DFT results

Sc2AsSb (space group P63/mmc), point defect Li_i⁰, periodic cell with 32 atoms by HSE06 => D(E) averaged from about 0.4 eV below to about 0.4 eV above E_F 0.218 states/eV per atom
Zn6S5Te (space group C2), (100) slab, 5.8 Å slab by HSE06 => average nearest-neighbour interatomic distance 2.320 angstrom, slab thickness between the outermost nuclei 4.122 angstrom, shortest interatomic distance 2.276 angstrom